Ga7AlP8 (space group F-43m) was studied in r²SCAN, where its mean Ga Bader volume equals 14.8 Å^3, its mean Al Bader volume equals 6.2 Å^3 and its mean P Bader volume equals 26.9 Å^3. trigonal CdMgCaCl6 (space group P-31c, #163) was studied in r2SCAN+rVV10, where its mean Ca Bader volume equals 13.4 Å^3, its mean Mg Bader volume equals 5.5 Å^3, its mean Cd Bader volume equals 15.6 Å^3 and its mean Cl Bader volume equals 30.6 Å^3. Ti2PdPt3 (space group Cmmm) was studied in r²SCAN, where its mean Ti Bader volume equals 9.4 Å^3, its mean Pd Bader volume equals 15.2 Å^3 and its mean Pt Bader volume equals 18.9 Å^3. orthorhombic Nb2N (space group Pnnm, #58) was studied in r²SCAN, where its mean Nb Bader volume equals 15.2 Å^3 and its mean N Bader volume equals 9.9 Å^3. Within r2SCAN+rVV10, monoclinic NiTaCs2Se4 (space group C2/c, #15) is found to have a mean Cs Bader volume of 38.8 Å^3, a mean Ni Bader volume of 14.6 Å^3, a mean Ta Bader volume of 15.9 Å^3 and a mean Se Bader volume of 38.3 Å^3. Within r²SCAN, Ba5Ag6 (space group Cmmm) is found to have a mean Ba Bader volume of 33.4 Å^3 and a mean Ag Bader volume of 36.1 Å^3. SrCuPuO5 (space group C2/c) was studied in r2SCAN+U, where its mean Sr Bader volume equals 18.0 Å^3, its mean Cu Bader volume equals 11.7 Å^3, its mean Pu Bader volume equals 13.7 Å^3 and its mean O Bader volume equals 15.3 Å^3. Within r²SCAN, Fe6GaAl (space group Cmmm) is found to have a mean Fe Bader volume of 12.7 Å^3, a mean Ga Bader volume of 13.0 Å^3 and a mean Al Bader volume of 7.5 Å^3. Within r²SCAN, V2Ru3Si (space group Cmmm) is found to have a mean V Bader volume of 9.2 Å^3, a mean Ru Bader volume of 16.5 Å^3 and a mean Si Bader volume of 10.5 Å^3. Within r²SCAN, Na2UB2O7 (space group C2/c) is found to have a mean Na Bader volume of 8.6 Å^3, a mean U Bader volume of 14.6 Å^3, a mean B Bader volume of 1.6 Å^3 and a mean O Bader volume of 16.3 Å^3. tetragonal AgCuBaAs2 (space group I-4m2, #119) was studied in r²SCAN, where its mean Ba Bader volume equals 25.4 Å^3, its mean Cu Bader volume equals 15.8 Å^3, its mean Ag Bader volume equals 19.7 Å^3 and its mean As Bader volume equals 24.5 Å^3. Within r2SCAN+rVV10, monoclinic U2KRb3Te6 (space group C2/m, #12) is found to have a mean Rb Bader volume of 30.7 Å^3, a mean K Bader volume of 21.8 Å^3, a mean U Bader volume of 23.6 Å^3 and a mean Te Bader volume of 52.6 Å^3. CrRu6Ir2 (space group C2/m) was studied in r²SCAN, where its mean Cr Bader volume equals 9.8 Å^3, its mean Ru Bader volume equals 13.5 Å^3 and its mean Ir Bader volume equals 15.8 Å^3. Within r²SCAN, LaSnOS2 (space group P4/nmm) is found to have a mean La Bader volume of 19.2 Å^3, a mean Sn Bader volume of 19.5 Å^3, a mean O Bader volume of 12.6 Å^3 and a mean S Bader volume of 28.3 Å^3. Ru2OF5 (space group P3121) was studied in r²SCAN, where its mean Ru Bader volume equals 11.4 Å^3, its mean O Bader volume equals 12.3 Å^3 and its mean F Bader volume equals 12.3 Å^3. Within r2SCAN+U, triclinic V6CuO15 (space group P-1, #2) is found to have a mean Cu Bader volume of 12.6 Å^3, a mean V Bader volume of 6.8 Å^3 and a mean O Bader volume of 13.7 Å^3.